First-principles data

We ran hybrid DFT (HSE06) on Na3NbSe4 in I-43m, No. 217 and found that its computed band gap is 2.11 eV.

We ran PBEsol+SOC on LaRu2In2B in P4/mmm, No. 123 and found that its density of states within about 0.2 eV of the Fermi level is 0.367 states/eV per atom.

We ran DFT (PBEsol) on ZrCo2BSi in I4mm, No. 107 and found that its bulk modulus is 224 GPa.

We ran PET-OMat-S (machine-learned potential) on ZrTi2NbGe2 in P4mm, No. 99 and found that its volume is 17.4 Å³/atom.